First-principles data

1. LuAg [Pm-3m]: DFT (r2SCAN) volume 22 Å³ per atom
2. N2NbZr [P-6m2, no. 187]: DFT (PBE) volume 11 Å³ per atom
3. HfO8Ti3 [P-4m2, no. 115]: revPBE volume 11 Å³ per atom
4. N4Si2Zr [P21/m, no. 11]: optB88-vdW volume 13 Å³ per atom